DFT results

formula & space group & system & theory & result \\
\hline
Sr$_2$CaO$_3$ & No. 164 & (10$\bar{1}$0) facet, thickness t = 6.1 Å & HSE06 & calculated band gap 2.24 eV \\
Ca2Zn3Al & Cm & - & SOGGA & density of states within about 0.2 eV of the Fermi level 0.468 states/eV per atom \\